Computed values

Calculations on CaFeO2 (P4/mmm) with WC yield a DOS at E<sub>F</sub> of 0.471 states/eV per atom, an average electron speed at the Fermi level of 3.494 10⁵ m/s, a DOS spin polarization near E<sub>F</sub> of -63.95 % and a maximum atom-resolved spin moment of 2.802 μ_B.
With GW (G₀W₀@PBE), we obtain for SrAl2HfO6 (Imm2) a calculated minimum direct band gap of 5.992 eV.
With DFT-PBEsol, we obtain for B2 TiZn a cell volume per atom of 14.9 Å^3/atom.
With DFT-PBEsol, we obtain for a 2D slab of GaS (remark: doubtful) an average nearest-neighbour interatomic distance of 2.327 Å and a shortest center-to-vertex distance in the Ga coordination polyhedron of 2.327 Å.